Calculated properties

DD-PBE0 on HSE06 geometries run on corundum (Al2O3), Si on the Al site paired with an Al vacancy (Si(Al)–V(Al)), charge -1, spin 1/2, about C1 symmetry, nucleus: Al with 6 O at 1.83 to 1.97 Å, 1.87 Å from the atom with the most spin finished: quadrupole coupling eQVzz/h of ²⁷Al = -1.76 MHz, net spin on the atom (in its Voronoi cell) = -0.007 electrons
DD-PBE0 on HSE06 geometries run on wurtzite AlN (space group P63mc, #186), As on the N site (As(N)), charge +3, spin 1/2, about C1 symmetry, nucleus: Al with 4 N at 1.86 to 1.91 Å, 4.97 Å from the atom with the most spin (remark: the sign means little, as η is near 1) finished: quadrupole coupling eQVzz/h of ²⁷Al = -3.82 MHz